[r2SCAN, harmonic] matlockite (lead chloride fluoride) [P4/nmm]: lowest zone-center optical phonon frequency from r2SCAN (imaginary modes shown as negative) = 43 cm^-1, highest Γ-point phonon frequency without LO-TO splitting (r2SCAN) = 293 cm^-1, r2SCAN frequency of the softest cell-doubling mode (imaginary shown as negative) = 23 cm^-1, most negative vibrational frequency with the r2SCAN meta-GGA (0 if all frequencies are real) = 0 cm^-1, highest lattice vibrational frequency from the r2SCAN meta-GGA = 353 cm^-1, average phonon frequency (r2SCAN) = 138 cm^-1
[r2SCAN, harmonic] tribarium silicate [I4/mcm]: lowest zone-center optical phonon frequency from r2SCAN (imaginary modes shown as negative) = 43 cm^-1, highest Γ-point phonon frequency without LO-TO splitting (r2SCAN) = 899 cm^-1, r2SCAN frequency of the softest cell-doubling mode (imaginary shown as negative) = 38 cm^-1, most negative vibrational frequency with the r2SCAN meta-GGA (0 if all frequencies are real) = 0 cm^-1, highest lattice vibrational frequency from the r2SCAN meta-GGA = 955 cm^-1, average phonon frequency (r2SCAN) = 307 cm^-1
[r2SCAN+rVV10, harmonic] ZnHgGe2As4 [I-4], element: Hg: lowest zone-center optical phonon frequency from r2SCAN (imaginary modes shown as negative) = 43 cm^-1, highest Γ-point phonon frequency without LO-TO splitting (r2SCAN) = 274 cm^-1, r2SCAN frequency of the softest cell-doubling mode (imaginary shown as negative) = 34 cm^-1, most negative vibrational frequency with the r2SCAN meta-GGA (0 if all frequencies are real) = 0 cm^-1, highest lattice vibrational frequency from the r2SCAN meta-GGA = 276 cm^-1, average phonon frequency (r2SCAN) = 163 cm^-1
[r2SCAN+rVV10, harmonic] SnBeAg2Se4 [I-4]: lowest zone-center optical phonon frequency from r2SCAN (imaginary modes shown as negative) = 23 cm^-1, highest Γ-point phonon frequency without LO-TO splitting (r2SCAN) = 468 cm^-1, r2SCAN frequency of the softest cell-doubling mode (imaginary shown as negative) = 25 cm^-1, most negative vibrational frequency with the r2SCAN meta-GGA (0 if all frequencies are real) = 0 cm^-1, highest lattice vibrational frequency from the r2SCAN meta-GGA = 488 cm^-1, average phonon frequency (r2SCAN) = 167 cm^-1
[r2SCAN, harmonic] TiGeO4 [Cmmm]: lowest zone-center optical phonon frequency from r2SCAN (imaginary modes shown as negative) = 117 cm^-1, highest Γ-point phonon frequency without LO-TO splitting (r2SCAN) = 826 cm^-1, r2SCAN frequency of the softest cell-doubling mode (imaginary shown as negative) = 100 cm^-1, most negative vibrational frequency with the r2SCAN meta-GGA (0 if all frequencies are real) = 0 cm^-1, highest lattice vibrational frequency from the r2SCAN meta-GGA = 844 cm^-1, average phonon frequency (r2SCAN) = 417 cm^-1
[r2SCAN, harmonic] PtSi2 [Pnnm]: lowest zone-center optical phonon frequency from r2SCAN (imaginary modes shown as negative) = 94 cm^-1, highest Γ-point phonon frequency without LO-TO splitting (r2SCAN) = 454 cm^-1, r2SCAN frequency of the softest cell-doubling mode (imaginary shown as negative) = 57 cm^-1, most negative vibrational frequency with the r2SCAN meta-GGA (0 if all frequencies are real) = 0 cm^-1, highest lattice vibrational frequency from the r2SCAN meta-GGA = 454 cm^-1, average phonon frequency (r2SCAN) = 239 cm^-1
[r2SCAN, harmonic] SnTiO4 [P-42_1m]: lowest zone-center optical phonon frequency from r2SCAN (imaginary modes shown as negative) = 90 cm^-1, highest Γ-point phonon frequency without LO-TO splitting (r2SCAN) = 784 cm^-1, r2SCAN frequency of the softest cell-doubling mode (imaginary shown as negative) = 48 cm^-1, most negative vibrational frequency with the r2SCAN meta-GGA (0 if all frequencies are real) = 0 cm^-1, highest lattice vibrational frequency from the r2SCAN meta-GGA = 788 cm^-1, average phonon frequency (r2SCAN) = 380 cm^-1
[harmonic phonons (r2SCAN, with PBEsol+U's Born charges)] La3FeO6 [Cmc21], element: O: lowest zone-center optical phonon frequency from r2SCAN (imaginary modes shown as negative) = 67 cm^-1, highest Γ-point phonon frequency without LO-TO splitting (r2SCAN) = 634 cm^-1, r2SCAN frequency of the softest cell-doubling mode (imaginary shown as negative) = 49 cm^-1, most negative vibrational frequency with the r2SCAN meta-GGA (0 if all frequencies are real) = 0 cm^-1, highest lattice vibrational frequency from the r2SCAN meta-GGA = 638 cm^-1, average phonon frequency (r2SCAN) = 284 cm^-1